Simulation summary

surface reaction HBr(a) → Br(a) + H(a) over Si-terminated NbSi$_{2}$(10-12) precovered by Br at 6.5 per nm², surface cell area 1.53 nm²
functional: rev-vdW-DF2
remark: this method missed its lab check on clean surfaces' barriers; the surface itself rearranges; the clean surface's value is doubtful
energy of the transition state less that on the clean surface, both relative to the gas: 0.56 eV

ScAl$_{7}$N$_{8}$ (Cm, monoclinic), point defect K$_{\mathrm{i}}$, ordered alloy, at the chemical-potential limit that minimizes the defect formation energy, μ_K = 0 eV referenced to the element
functional: r2SCAN with HSE06 band edges
remark: a lower state may be missing; not converged with the cell's size; not checked against measurements
formation energy with Fermi level at valence band top (charge +1): 4.65 eV
formation energy with Fermi level in mid gap: 7.33 eV

reaction Mo((CH3)3CN)2(N(CH3)2)2* + H* → Mo((CH3)3CN)2(N(CH3)2)* + HN(CH3)2* on Si-terminated tetragonal MoSi2(112) precovered with 4.8 H per nm², surface cell area 1.65 nm²
functional: harmonic transition-state theory on r2SCAN+rVV10//rev-vdW-DF2
remark: the same calculation in rev-vdW-DF2 missed its lab check on clean surfaces' barriers; the surface itself rearranges; may be too fast, as any rise to the separated fragments isn't counted
log10 of the forward rate constant in s⁻¹ (200 °C, per site at unit coverages): 1.9
log10 of the forward rate constant in s⁻¹ (300 °C, per site at unit coverages): 4.1
log10 of the forward rate constant in s⁻¹ (400 °C, per site at unit coverages): 5.6

CH$_{3}$OH on Ru(10-15) at an initial Cp coverage of 1.8 nm⁻², surface cell area 1.69 nm²
functional: optB88-vdW//rev-vdW-DF2
remark: the same calculation in rev-vdW-DF2 missed its lab check on clean surfaces; the clean surface's cell may differ in width
change in adsorption energy from the clean surface (positive if weaker): 0.17 eV

substitutional nitrogen (N_O) with additional hydrogen near the a-SiO$_{2}$/a-InGaZnO$_{4}$ heterointerface, at a depth of 6.3 Å in amorphous InGaZnO$_{4}$ from interface 2
functional: r2SCAN
remark: one site in one model; the passivant doesn't stay bonded at the defect; this method missed its lab check
O-H bond length (charge state +6): 0.973 Å
harmonic O-H stretch wavenumber (charge state +6): 3583 cm-1
anharmonic O-H stretch wavenumber (charge state +6): 3358 cm-1
harmonic O-D stretch wavenumber (charge state +6): 2608 cm-1
anharmonic O-D stretch wavenumber (charge state +6): 2489 cm-1

(Ti_MoV_Te) pair in suspended monolayer 2H-MoTe$_{2}$
functional: rev-vdW-DF2
remark: not checked against measurements
binding energy (positive if they attract) (between neutral defects): 0.38 eV

CH$_{3}$CH(CH$_{3}$)NH$_{2}$ on Al/Cu-terminated θ-CuAl$_{2}$(101)
functional: rev-vdW-DF2
shortest bond from adsorbate N to surface Al: 2.06 Å
C-C bond length within the adsorbate: 1.52 Å
C-N bond length within the adsorbate: 1.50 Å

amorphous indium-gallium oxide (3:1 In:Ga), O atom (bonded to 2 In and 2 Ga at 1.89 to 2.27 Å), defect-free, melt-quenched sample 7
functional: r2SCAN with semicore states
remark: such values missed their lab check; a learned potential made the glass
quadrupole coupling C_Q of ¹⁷O: -2.33 MHz

monoclinic HfO2 (P21/c), Ta on Hf's site next to Y on Hf's site, charge -1, spin 1/2, about C1 symmetry, nucleus: Hf with 7 O at 2.01 to 2.28 Å, 3.4 Å from the atom with the most spin
functional: HSE06
remark: hardly checked against measurements for such a metal; the isotropic part lacks core polarization
principal ¹⁷⁷Hf hyperfine value (smallest in size): 3.64 MHz
principal ¹⁷⁷Hf hyperfine value (middle in size): 4.53 MHz
principal ¹⁷⁷Hf hyperfine value (largest in size): 5.82 MHz

Si (Fd-3m, cubic), substitutional Mo on the Si site at the Lomer dislocation core, Burgers vector 1/2⟨110⟩, line along ⟨110⟩, glide plane (001), core structure: 5/7 ring, one defect per 15.4 Å of line
functional: r2SCAN
remark: the crystal between the cell's cores is strongly sheared
distance from Mo to its nearest atom (in the bulk, charge 0): 2.45 Å
Löwdin charge of Mo (in the bulk, charge 0): 0.42 e
Hirshfeld moment of Mo (in the bulk, charge 0): 1.62 μB
relaxation volume (in the bulk, charge 0): 5.9 Å³

amorphous SiBCN with 8 at.% H (Si$_{28}$B$_{24}$N$_{54}$C$_{8}$H$_{10}$ model), reaction Si-N + HBr → Si-Br + H-N of one molecule with one Si-N bond, for one typical Si–N bond of length 1.67 Å, Si bound to 3 N and 1 C, departing N bound to 3 Si, Si–N–Si angles of 124° and 140° to this bond
functional: PBE0-D3(BJ) on r2SCAN+rVV10 geometries
remark: barely checked against measurements; the glass is a bond-switching model; other bonds change too; this glass's gap and easiest reactions may be those of defects; probably about 0.2 eV too low, to judge by coupled cluster on molecules; the attacked bond doesn't fully break
transition-state energy (relative to the free gas and the empty glass): 6.27 eV
activation barrier (from the molecule's lowest state beside the bond): 0.15 eV

gaseous SiF3(OiPr), name: trifluoro(isopropoxy)silane
functional: binary-encounter-Bethe (BEB) theory on Hartree-Fock orbitals with an ωB97M-V threshold
remark: this method missed its lab check
peak total electron-impact ionization cross section: 13.2 Å²